Simulation summary

[HSE06] hexagonal GaN, nearest-neighbor S_N–V_N pair, charge +1, spin 1/2, about C1 symmetry: net spin on all the Ga atoms = 0.64 electrons, net spin on all the N atoms = 0.36 electrons, net spin on all the S atoms = 0.00 electrons
[HSE06] ordered Hf0.5Zr0.5O2 in Pc, nearest-neighbor Ga_Hf–Y_Hf pair, polar orthorhombic phase, Hf and Zr in alternate (001) planes, charge -1, spin 1/2, about C1 symmetry (remark: a lower, rearranged state exists): net spin on all the Ga atoms = -0.01 electrons, net spin on all the Hf atoms = 0.00 electrons, net spin on all the O atoms = 1.03 electrons, net spin on all the Y atoms = 0.00 electrons, net spin on all the Zr atoms = -0.01 electrons
[PBEsol on HSE06 geometries] monoclinic Ga2O3, Mo_Ga defect, charge 0, spin 3/2, on the Ga site with 6 O at a mean 2.00 Å, about Cs symmetry: net spin on all the Ga atoms = 0.12 electrons, net spin on all the Mo atoms = 2.31 electrons, net spin on all the O atoms = 0.58 electrons